Computed values

HNMe2 adsorbed on amorphous Si3N4 with 4.3 F and 4.3 NH per nm² (molecularly adsorbed at 0.86 per nm²) was studied in rev-vdW-DF2//r2SCAN+rVV10 (remark: not checked against measurements; one small patch, and a learned potential made the glass; the surface is metastable, as it has a lower form), where its adsorption energy, negative when adsorption is favourable equals -1.02 eV. A pair made of fluorine at an interstitial site and yttrium substituting for hafnium in monoclinic HfO2 (space group P2_1/c) (charge -2, atom: Y with 7 O at 2.19 to 2.42 Å and 1 F at 2.43 Å, part of the defect) was studied in HSE06 ΔSCF on r2SCAN geometries (remark: such values missed their lab check, which had only other elements), where its Y 3d core-level binding energy shift relative to substitutional Y on the Hf site in charge state -1 equals 0.13 eV.